Calculated properties

Within GGA-PBE, Si substituting for Sb in InAlSb2 in I-42d (1 in 16) is found to have a computed widest gap in the density of states around EF of 0.650 eV and a computed HOMO-LUMO gap of 0.000 eV.

Within HSE06@PBE, ordered Cd₀.₅Zn₀.₅S₀.₇₅Se₀.₂₅ in No. 156 is found to have a computed widest gap in the density of states around EF of 2.132 eV and a computed HOMO-LUMO gap of 2.132 eV.

Within GGA-PBEsol, Ga substituting for Al in Sc2InAlN4 in C2/m (1 in 4) is found to have a computed widest gap in the density of states around EF of 1.610 eV and a computed HOMO-LUMO gap of 1.610 eV.

A neutral missing N atom (VN) (site 1 of 2) in beta-Ge₃N₄ in No. 176 (28-site supercell) was studied in GGA-PBEsol, where its computed widest gap in the density of states around EF equals 1.324 eV and its computed HOMO-LUMO gap equals 0.000 eV.